{"compound": "EuCuOSe", "space_group": "P4/nmm", "system": "(100) surface, 7.8 Å film", "method": "DFT-HSE06", "calculated band-gap energy [eV]": 0.0}
{"compound": "CrTiSiN", "space_group": "#160", "system": "(11-20) facet, 7.2 Å film", "method": "PBEsol+DMFT", "calculated band-gap energy [eV]": 0.0}